Computed values

PBEsol run on ordered Ir₂ZnGa₀.₅Al₀.₅ [#123] finished: shear modulus = 114 GPa, E = 295 GPa